First-principles data

- AsLa4Se3 (R-3m, no. 166), on the lattice of La4AsTe3: r2SCAN (remark: doubtful: the k-mesh, or the interpolation on it, may be too coarse) average DOS within approximately ±0.2 eV of the Fermi level 0.560 states/eV per atom
- AgNi3Sn3 (Cm, no. 8): TM average DOS within approximately ±0.2 eV of the Fermi level 0.520 states/eV per atom